Simulation summary

Cs2TcBr4I2 (100) (I4/mmm), 11.7 Å film
functional: HSE06
work function: 5.8 eV

Mg4Sc4CoNi (Cmmm)
functional: SevenNet-l3i5 (machine-learned potential)
shear modulus (Hill average): 19.72 GPa
Young's modulus (Hill average): 52.95 GPa
highest zone-centre vibration of the computed cell: 251.0 cm⁻¹
energy of mixing from Mg2Sc2Co and Mg2Sc2Ni in the I4/mmm structure: -5.262 meV/atom
Poisson's ratio (Hill average): 0.342
longitudinal speed of sound in a polycrystal: 5.021 km/s

Mg4Ag3 (R-3), neutral magnesium-on-silver antisite (Mg(Ag)), 28-atom cell, Ag-rich
functional: r²SCAN
formation energy: 0.8 eV

ZrSn2S2Se4 (Cm)
functional: r2SCAN+D3(BJ)
volume: 25 Å³ per atom

Mg2Y3Au3In (Cm), palladium on the gold site (Pd(Au)) (next to 2 In, 4 Mg and 3 Y), 1 in 9
functional: r²SCAN
substitution energy: 0.1 eV

Mg5Cd3S8 (P-4), Au substituting for Cd (site 1 of 2), 1 in 6
functional: PBEsol
remark: doubtful: the cell isn't fully relaxed
net spin moment of the cell: 0.341 μB
largest spin moment on one atom: 0.094 μB

Cr3Co5 (Cmmm)
functional: r²SCAN
remark: doubtful
theoretical band gap: 0.0 eV

Ta2WSe4Te2 (P3m1), arsenic on the selenium site (As(Se)) (site 2 of 4), 1 in 16
functional: HSE12
remark: doubtful: the cell's symmetry or starting geometry may have kept it from a lower structure
density of states within about 0.4 eV of the Fermi level: 0.411 states/eV per atom

VMo (Fd-3m)
functional: OFR2
density of states within about 0.4 eV of the Fermi level: 0.916 states/eV per atom

TiMo7 (R-3m), neutral Ti-on-Mo antisite (site 2 of 3), 32-atom cell
functional: PBEsol
density of states within about 0.4 eV of the Fermi level: 0.594 states/eV per atom

HfTi2SiO8 (Cmm2), bismuth on the titanium site (Bi(Ti)) (site 2 of 2), 1 in 4
functional: DD-r2SCANH
remark: doubtful: a missing or small moment may come from starting with too little spin, or none
theoretical widest gap near the Fermi level: 1.166 eV
theoretical gap between filled and empty levels: 0.000 eV
net spin moment of the cell: 0.000 μB
largest spin moment on one atom: 0.000 μB

Pt2AuZn3 (P4/mmm)
functional: r²SCAN
density of states within about 0.2 eV of the Fermi level: 0.244 states/eV per atom

V3Cu (Cmmm)
functional: HISS
density of states within about 0.2 eV of the Fermi level: 0.641 states/eV per atom
mean Fermi velocity: 4.569 10⁵ m/s

AuSnSb (F-43m)
functional: r2SCAN+SOC
density of states within about 0.4 eV of the Fermi level: 0.363 states/eV per atom

SrPbSi (Pnma)
functional: r2SCAN-L
density of states within about 0.4 eV of the Fermi level: 0.517 states/eV per atom

V5Co (Cmmm)
functional: MEAM (force field)
volume: 13 Å³ per atom